DFT results

omega-phase titanium / DFT (PBEsol) / magnetic moment per atom 0.00 μ_B/atom
NaAgNi2V2O8 (P2_1/m, #11) / r2SCAN+rVV10 / magnetic moment per atom 0.00 μ_B/atom
BaReO3 (Pm-3m, #221) / DFT (r2SCAN) / magnetic moment per atom 0.00 μ_B/atom
ScTiCu2As3 (R3m, #160) / DFT (r2SCAN) / magnetic moment per atom 0.00 μ_B/atom
Na2ScSbSe4 (R-3m) / r2SCAN+rVV10 / magnetic moment per atom 0.00 μ_B/atom
Ba8Ta14WTcO48 (P312) / DFT (r2SCAN) (remark: the magnetic order is undecided) / magnetic moment per atom 0.04 μ_B/atom
BaSrCaMgSi2O8 (P3m1, #156) / DFT (r2SCAN) / magnetic moment per atom 0.00 μ_B/atom
BaCa2H6 (P4/nmm, #129) / DFT (r2SCAN) / magnetic moment per atom 0.00 μ_B/atom
CsCu2PaSe4 (Amm2) / DFT (r2SCAN) (remark: the magnetic order is undecided) / magnetic moment per atom 0.01 μ_B/atom
CsTaN2 (I-42d) / hybrid DFT (HSE06) / magnetic moment per atom 0.00 μ_B/atom
NaBa5(BO3)3Te (I4cm, #108) / hybrid DFT (HSE06) / magnetic moment per atom 0.00 μ_B/atom
1T-niobium diselenide / rev-vdW-DF2 / magnetic moment per atom 0.00 μ_B/atom
Rb2Ra2Mn3TeO12 (P-3m1, #164) / r2SCAN+U / magnetic moment per atom 0.00 μ_B/atom
Ag2HgGeTe2Se2 (C2) / r2SCAN+rVV10 / magnetic moment per atom 0.00 μ_B/atom
ScWOs (Imma, #74) / DFT (r2SCAN) / magnetic moment per atom 0.00 μ_B/atom
Hf7Au6Al2N5 (Cm, #8) / DFT (r2SCAN) / magnetic moment per atom 0.00 μ_B/atom